Simulation summary

crystal & case & functional & remark & harmonic wavenumber [cm-1] \\
\hline
a-SiO2 (4.1 OH/nm²) & band of the Si-O stretch of OH bonded to Si (mixed with the bend of OH bonded to Si; motion of the slab's own bonds; the highest in wavenumber of 3 such; one mode per cell) at the reacting site after the step O-H* + SiMe3Cl → O-SiMe3* + HCl, 1.5 nm² cell & r2SCAN+rVV10 & such values missed their lab check in r2SCAN+rVV10; one small patch, and a learned potential made the glass; the product may have lower forms & 1062 \\